Computed values

## Nb15MoO40F (C2, monoclinic)
r²SCAN results
b-axis hole effective mass: 2.7 mₑ
valence-band hole effective mass at an angle of 6° to c: 12 mₑ

## TlYP2Se6 (P2_1, monoclinic)
r²SCAN+rVV10 results
hole effective mass along a: 0.62 mₑ
b-axis hole effective mass: 1.4 mₑ
c-axis hole effective mass: 2.7 mₑ

## Ba3P2O2S6 (P-3m1, trigonal)
r²SCAN+rVV10 results
m* of holes parallel to the (001) plane: 0.54 mₑ
c-axis hole effective mass: 18 mₑ

## Tl2TcI4Br2 (C2/m, monoclinic)
r²SCAN+rVV10 results
b-axis hole effective mass: 0.53 mₑ
c-axis hole effective mass: 0.76 mₑ

## C14H8Se2 (P21/c)
r²SCAN+rVV10 results
b-axis hole effective mass: 2.0 mₑ
hole effective mass at 8° from the a* axis: 9.6 mₑ
valence-band hole effective mass at an angle of 8° to c: 24 mₑ

## CoTcO4Br (P-1, triclinic)
r²SCAN+U+rVV10 results
effective mass of holes at 11° to the b-axis: 3.1 mₑ
hole effective mass at 13° from the a* axis: 16 mₑ
valence-band hole effective mass at an angle of 18° to c: 23 mₑ

## CsYAs2S7 (C2, monoclinic)
r²SCAN+rVV10 results
hole mass 19° off [10−1]: 2.3 mₑ
m_h* along [101]: 3.3 mₑ
b-axis hole effective mass: 3.3 mₑ

## Gd3ReO8 (P2_1/c, monoclinic)
r²SCAN results
hole effective mass along a: 7.0 mₑ
b-axis hole effective mass: 11 mₑ
out-of-plane hole effective mass (⊥ ab): 32 mₑ

## RbMnBr2F (P4/mmm, tetragonal)
r²SCAN+U+rVV10 results
m* of holes parallel to the (001) plane: 7.0 mₑ
c-axis hole effective mass: 3.0 mₑ

## TlPbPrBr6 (P-31c, trigonal)
r²SCAN+rVV10 results
m* of holes parallel to the (001) plane: 0.87 mₑ
c-axis hole effective mass: 1.3 mₑ

## NaFeF6 (P4_2nm, tetragonal)
r²SCAN+U results
m* of holes parallel to the (001) plane: 9.7 mₑ
c-axis hole effective mass: 22 mₑ

## RbTl2WCl8 (P2/m, monoclinic)
r²SCAN+U+rVV10 results
hole mass 3° off [101]: 0.68 mₑ
b-axis hole effective mass: 0.93 mₑ
hole mass 16° off [10−1]: 16 mₑ

## K2LiIrCl6 (P-3m1, trigonal)
r²SCAN+rVV10 results
m* of holes parallel to the (001) plane: 3.2 mₑ
c-axis hole effective mass: 2.4 mₑ

## Ca5AlTi3NbSi5O25 (P-1, triclinic)
r²SCAN results
effective mass of holes at 14° to the b-axis: 3.2 mₑ
hole effective mass at 21° from the a* axis: 12 mₑ
hole effective mass at 12° from the normal to the ab plane: 44 mₑ

## BaAgScSeS2 (Cmcm, orthorhombic)
r²SCAN results
hole effective mass along a: 0.46 mₑ
c-axis hole effective mass: 0.85 mₑ
b-axis hole effective mass: 4.0 mₑ

## AgBS2 (P2_1, monoclinic)
r²SCAN results
b-axis hole effective mass: 1.3 mₑ
hole effective mass at 19° from the a* axis: 2.0 mₑ
valence-band hole effective mass at an angle of 19° to c: 2.4 mₑ